Calculated properties

r²SCAN+SOC predicts that n-type carriers in Ca<sub>2</sub>RhTaO<sub>6</sub> (P2<sub>1</sub>/c) has a thermoelectric power (TEP) at 600 K with doping of 1e+18 per cubic centimetre of -707 μV/K, a thermoelectric power (TEP) at 600 K with doping of 1e+19 per cubic centimetre of -509 μV/K, a thermoelectric power (TEP) at 600 K with doping of 1e+20 per cubic centimetre of -313 μV/K and a thermoelectric power (TEP) at 600 K with doping of 1e+21 per cubic centimetre of -127 μV/K.
r²SCAN+SOC gives Zr2NiRuBi2 (I-42d) (remark: The undoped crystal's own electrons and holes change the coefficient by 10 μV/K or more up to 10¹⁸ per cm³ at 600 K and up to 10¹⁹ at 900 K, and the second set's often at heavier doping and lower temperature too. Those values, of which some even have their sign reversed, hang on the gap, and on giving electrons and holes the same relaxation time. HSE06 gives these bands a gap of 0.67 eV) a ratio of electrical conductivity to relaxation time at 300 K without doping of 6e-05 ×10¹⁸ per Ω m s, a ratio of electrical conductivity to relaxation time at 600 K without doping of 0.031 ×10¹⁸ per Ω m s and a ratio of electrical conductivity to relaxation time at 900 K without doping of 0.36 ×10¹⁸ per Ω m s.
r²SCAN+rVV10 predicts that SrSb<sub>2</sub>Se<sub>4</sub> (Cmcm) (remark: has imaginary modes; without LO-TO splitting) has a highest optical phonon frequency at Γ of 187 cm-1.
r2SCAN gives cotunnite-type SrH2 (Pnma) an average on-site force constant of Sr of 97 N/m and an average on-site force constant of H of 40 N/m.